Computed values

Within HSE06 ΔSCF on r²SCAN+rVV10 geometries, a C atom (bonded to H, 2 C and Ru; one of 5 alike) of intact adsorbed (2,4-dimethylpentadienyl)(ethylcyclopentadienyl)ruthenium on dried amorphous SiO₂ surface with strained, exposed Si and a free OH density of 1.4 nm⁻² (areal coverage of 0.69 per square nanometer) (remark: not checked against measurements; one small patch, and a learned potential made the glass; the surface is metastable, as it has a lower form) is found to have a core-level C 1s binding-energy shift (relative to C bonded to H, 2 C and Ru in gaseous Ru(EtCp)(dmpd), 1.42, 1.43 and 2.20 Å from its heavy neighbours) of 2.04 eV. Within HSE06 ΔSCF on r²SCAN+rVV10 geometries, a C atom (in C3H9Al, which has no bond to the surface; bonded to 3 H and Al; one of 3 alike) of the adsorbed product of the step O-SiMe3* + Al2Me6 → O-Al2Me5* + SiMe4 (earlier: SiMe3(NMe2) binds at O-H and loses NMe2 as HNMe2) on hydroxylated α-Al₂O₃(0001) termination with 15.3 μ-OH/nm² (areal coverage of 0.73 per square nanometer) (remark: not checked against measurements; the product may have lower forms) is found to have a core-level C 1s binding-energy shift (relative to C bonded to 3 H and Al in gaseous Al2Me6) of -1.69 eV. Within PBEsol ΔSCF on r²SCAN+rVV10 geometries, a C atom (in C4H10NSi; bonded to 2 H, N and C; one of 2 alike) of reacted SiH3(NEt2) (split into C4H10NSi (on Ir) and 3 × H (on Ir)) on clean Ir(111) surface (areal coverage of 0.98 per square nanometer) (remark: not checked against measurements; other products may be lower; the hole is probably overscreened in this small cell; a charge-transfer final state, so the main line may lie higher) is found to have a core-level C 1s binding-energy shift (relative to C bonded to 2 H, N and C in gaseous SiH3(NEt2), after adding the adsorbate-free surface's work function) of -0.16 eV. A C atom (bonded to H and 2 C, and to Ru of the surface) of intact adsorbed (benzene)(1,3-cyclohexadiene)ruthenium on clean Ru(0001) surface (areal coverage of 0.99 per square nanometer) was studied in r²SCAN ΔSCF on r²SCAN+rVV10 geometries (remark: not checked against measurements; partly dissociated, with a bond stretched by over 18%; at best metastable, as a reacted form is lower), where its core-level C 1s binding-energy shift (relative to C bonded to H, 2 C and Ru in gaseous Ru(C6H6)(chd), 1.42, 1.42 and 2.21 Å from its heavy neighbours, after adding the adsorbate-free surface's work function) equals -1.67 eV, its initial-state part of the C 1s shift (relative to C bonded to H, 2 C and Ru in gaseous Ru(C6H6)(chd), 1.42, 1.42 and 2.21 Å from its heavy neighbours, after adding the adsorbate-free surface's work function) equals 0.80 eV and its final-state (screening) part of the C 1s shift (relative to C bonded to H, 2 C and Ru in gaseous Ru(C6H6)(chd), 1.42, 1.42 and 2.21 Å from its heavy neighbours, after adding the adsorbate-free surface's work function) equals -2.47 eV. A C atom (bonded to 2 N, and to Mo of the surface) of intact adsorbed 1,3-dimethylimidazol-2-ylidene on O-covered Mo(110) (0.50 ML, threefold sites, 2×1) (areal coverage of 0.89 per square nanometer) was studied in r²SCAN ΔSCF on r²SCAN+rVV10 geometries (remark: not checked against measurements), where its core-level C 1s binding-energy shift (relative to C bonded to 2 N in gaseous IMe, after adding the adsorbate-free surface's work function) equals 0.65 eV, its initial-state part of the C 1s shift (relative to C bonded to 2 N in gaseous IMe, after adding the adsorbate-free surface's work function) equals 3.35 eV and its final-state (screening) part of the C 1s shift (relative to C bonded to 2 N in gaseous IMe, after adding the adsorbate-free surface's work function) equals -2.70 eV. Within r²SCAN ΔSCF on r²SCAN+rVV10 geometries, a C atom (in C11H21O2; bonded to H, O and 2 C) of reacted 2,2,6,6-tetramethyl-3,5-heptanedione (enol) (turned into C11H21O2 (with H from the slab, on Si)) on Si(100)-(2×1), with one H on each dimer atom (coverage 0.42 per nm²) (remark: not checked against measurements; other products may be lower) is found to have a core-level C 1s binding-energy shift (relative to C bonded to O and 2 C in gaseous Hthd, 1.25, 1.43 and 1.53 Å from its heavy neighbours) of -1.53 eV, an initial-state part of the C 1s shift (relative to C bonded to O and 2 C in gaseous Hthd, 1.25, 1.43 and 1.53 Å from its heavy neighbours) of -0.24 eV and a final-state (screening) part of the C 1s shift (relative to C bonded to O and 2 C in gaseous Hthd, 1.25, 1.43 and 1.53 Å from its heavy neighbours) of -1.29 eV. A C atom (bonded to 2 H, N and C; one of 3 alike) of intact adsorbed NEt3 on hydroxylated m-HfO₂(1̄11) with terminal and bridging OH coverages of 2.3 and 2.3 nm⁻² (areal coverage of 0.76 per square nanometer) was studied in HSE06 ΔSCF on r²SCAN+rVV10 geometries (remark: not checked against measurements), where its core-level C 1s binding-energy shift (relative to C bonded to 2 H, N and C in gaseous NEt3) equals -0.45 eV. A C atom (bonded to 2 C and O, and to Ru of the surface; one of 2 alike) of intact adsorbed acetylacetone (enol) on bare RuAl(110) surface (areal coverage of 1.00 per square nanometer) was studied in PBEsol ΔSCF on r²SCAN+rVV10 geometries (remark: not checked against measurements), where its core-level C 1s binding-energy shift (relative to C bonded to O and 2 C in gaseous Hacac, 1.31, 1.38 and 1.49 Å from its heavy neighbours, after adding the adsorbate-free surface's work function) equals -2.06 eV. A C atom (in C5H13O2Si; bonded to 3 H and O; 3.2 Å above the adsorbate-free surface's top heavy atom) of the adsorbed product of the step N-H* + Si(nPr)(OMe)3 → N-Si(nPr)(OMe)2* + MeOH on NH₂- and NH-covered beta-phase Si₃N₄(0001) (6.0 and 6.0 per nm², respectively) (areal coverage of 0.67 per square nanometer) was studied in HSE06 ΔSCF on r²SCAN+rVV10 geometries (remark: not checked against measurements; the product may have lower forms), where its core-level C 1s binding-energy shift (relative to C bonded to 3 H and O in gaseous Si(nPr)(OMe)3) equals -1.11 eV. C_Si–O_C in 4H-SiC (4H polytype, charge 0, on the Si site with 4 C at 1.88 to 1.89 Å and the C site with 4 Si at 1.88 to 1.90 Å, atom: C with 3 C at 1.60 to 1.61 Å, part of the defect) was studied in HSE06 ΔSCF on r²SCAN geometries (remark: such values missed their lab check), where its C 1s core-level shift with respect to the site-averaged pristine bulk value equals 0.98 eV.